Simulation summary

calcium iridium gallium germanide CaIr$_2$GaGe (No. 129) by DFT-r2SCAN → net magnetic moment μ 0.00 μB/atom
Mg-Ta-Ru compound MgTaRu$_2$ (No. 225) by DFT-r2SCAN → volume 15.0 Å³/atom
Sc-Ga compound Sc$_3$Ga (No. 194) by DFT-r2SCAN → formation energy from the elements -0.38 eV atom⁻¹
CaCu4Zn8 (I4/mmm) by r²SCAN+rVV10 → elongation ratio of the Wulff shape 1, flatness of the minimum-surface-energy crystal shape 1.03, relative area of the most exposed facet family in the Wulff construction 29 %, weighted surface energy of the Wulff shape 1.412 J/m², nanoparticle formation energy (size 5 nm) -0.023 eV atom⁻¹, Wulff crystal sphericity 0.97